Simulation summary

interstitial oxygen at the asymmetric Σ27 grain boundary (1 -4 1)/(-11 -4 5) in body-centred cubic tungsten (35.4° misorientation), number 2 of 88 candidate sites, most stable first, ranked by a machine-learned force field, solute areal density 0.78 nm⁻² | PBEsol + Landauer transport (remark: the same calculation in r2SCAN missed its lab check on pure metals' clean boundaries; the solute changed the boundary's structure) | specific resistance added to the clean boundary's: 0.089 fΩ m² | specific resistance: 1.45 fΩ m² | mean electron reflection probability (incident from the (1 -4 1) grain): 58.1 % | mean electron reflection probability (incident from the (-11 -4 5) grain): 57.3 % | Landauer conductance per area: 0.3970 ×10¹⁵ S/m²